Calculated properties

formula & symmetry & functional & remark & formation energy from the elements [eV atom⁻¹] \\
\hline
AlSiS₃ & P3̄1m & LAK & - & -0.9 \\
TaW2N3 & R32 & SOGGA & - & -0.7 \\
NaAgCaPbCl₆ & R3 & DFT-r2SCAN & - & -1.8 \\
BaInBi & P3m1 & PET-MAD-S 1.6 (machine-learned potential) & - & -0.8 \\
NaTaN₂ & I4̄2d & DFT (LDA) & doubtful: it includes the strain energy of another functional's geometry & -1.1 \\
HgZn₃S₃Se & R3m & PET-OMAD-S (machine-learned potential) & - & -0.6 \\
BaZnO₂ & P3₁21 & r2SCAN+D3(BJ) & - & -2.3 \\
MoCo₂Au₂ & P3̄m1 & DFT-HSE06 & - & 0.1 \\
Mg₆ZnO₇ & I4/mmm & DFT-r2SCAN & - & -2.8 \\
AuInS₂ & P4̄m2 & SOGGA & - & -0.2 \\
Zn₂GeO₄ & Cmmm & MS2 & - & -1.6 \\
Sn2Ta3SbO12 & P1 & vdW-DF-cx & doubtful: it includes the strain energy of another functional's geometry & -2.4 \\